Computed values

Q: What does GGA-PBEsol give for LuMn$_2$Al$_5$ (I4/mmm)?
A: The formation energy is -0.33 eV per atom.

Task: estimate the DFT-LDA result for Hf2Ti2In (Pmmm).
Answer: density of states within about 0.2 eV of the Fermi level 1.254 states/eV per atom

Task: estimate the r²SCAN result for ZrFe$_2$In$_5$ (I4/mmm) (remark: doubtful: it includes the strain energy of another functional's geometry).
Answer: formation energy -0.01 eV per atom

Q: What does DFT-LDA give for CoPt$_6$Ni (P4/mmm)?
A: The volume is 13.7 Å³ per atom.

Q: What does r²SCAN give for PdIn$_2$F$_5$ (P4/mmm) (+1% biaxial strain in the (001) plane) (remark: doubtful: the k-mesh, or the interpolation on it, may be too coarse)?
A: The reflectance at 589 nm is 3.434 %, the refractive index at 589 nm is 1.433 and the extinction coefficient at 589 nm is 0.129.

Task: estimate the HSE06+D3 result for HgGaBr$_4$ (P$\bar{1}$).
Answer: calculated smallest direct gap 3.578 eV

Q: What does TM give for orthorhombic MnAl$_6$ (-2.25% uniaxial strain along [001])?
A: The volume is 14.6 Å³ per atom.

Task: estimate the MACE-MPA-0 (machine-learned potential) result for TaNb$_2$TiCo$_8$ (P3m1) (remark: without LO-TO splitting).
Answer: highest zone-center phonon 315 cm⁻¹